AlCr<sub>2</sub> [P-3m1] by MACE-MPA-0 (machine-learned potential) => E<sub>f</sub> -0.05 eV per atom [observed: AlCr2 (C11, I4/mmm): formation enthalpy = -0.113 eV/atom]
CrK<sub>3</sub>H<sub>6</sub> [Fm-3m], (110) face, d<sub>slab</sub> = 8.9 Å by PBEsol => magnetization M 0.30 μ_B/atom